DFT results

Task: estimate the r2SCAN meta-GGA result for Ti5TaNb6 (Cmmm, No. 65).
Answer: D(EF) with spin-orbit interaction 1.31 per eV per atom and E_coh with spin-orbit coupling 5.66 eV per atom

Q: What does r2SCAN meta-GGA give for Ni6Sb (R-3m, No. 166)?
A: The D(EF) with spin-orbit interaction is 0.84 per eV per atom.

Q: What does r2SCAN meta-GGA give for Hf4MnPd3 (P4/mmm, No. 123)?
A: The D(EF) with spin-orbit interaction is 0.73 per eV per atom.

Q: What does r2SCAN meta-GGA give for Ni3In2Sn (P6/mmm, No. 191)?
A: The D(EF) with spin-orbit interaction is 0.59 per eV per atom.